Compound & Space group & Theory & ΔE to next VB (same spin) [eV] \\
\hline
Ba2CoSi2O7 & C2/c & r2SCAN+U & 0.42 \\
YGdCF2 & P3m1 & DFT (r2SCAN) & 0.00 \\